formula & space group & method & remark & formation energy [eV/atom] \\
\hline
orthorhombic Ta-Nb-Ag-In compound TaNb₂Ag₆In₃ & Cmmm & r2SCAN+D3(BJ)+SOC & - & 0.17 \\
CeAgGe & P63mc & GAM & doubtful: it relaxed to a cell whose proportions differ from the given one's by over 8% & -0.39 \\
tetragonal ordered GaP₀.₂₅As₀.₅Sb₀.₂₅ & P4̄m2 & DFT (r2SCAN) & - & -0.38 \\
monoclinic Sr₆SeSTe₄ & C2/m & DFT (r2SCAN) & - & -2.15 \\
trigonal rubidium lead thallium bromide (RbPbTlBr₆) & P312 & DFT (r2SCAN) & - & -1.19 \\
hexagonal Hf-Zr compound HfZr₂ & P6̄m2 & DFT (PBEsol) & - & 0.03 \\
triclinic Al₄Se₃SCl₄ & P1 & r2SCAN+D3(BJ) & - & -1.41 \\
cubic barium gold phosphide (Ba₂AuP) & Fm3̄m & SOGGA11 & - & -0.84 \\